The initial uptake of tricarbonyl(trimethylenemethane)ruthenium after the inhibitor aniline (100 Pa; a full layer wherever it stays) on bare Ru(0001) versus 4H-SiC(0001), with one OH on each top Si atom (precursor at 10 Pa) was studied in transition-state theory on optB88-vdW//r2SCAN+rVV10 (no better than guessing on published processes) (remark: r2SCAN+rVV10 missed its lab check on sticking probabilities; first steps on ideal surfaces, not a film's selectivity; this approach missed its lab check on selectivity; uptake on Ru(0001) may be too high; uptake on hydroxylated SiC may be too high), where its log10 of the uptake rate on Ru(0001) over that on hydroxylated SiC at 150 °C equals 18.7, its log10 of the uptake rate on Ru(0001) over that on hydroxylated SiC at 250 °C equals 15.8 and its log10 of the uptake rate on Ru(0001) over that on hydroxylated SiC at 350 °C equals 13.9.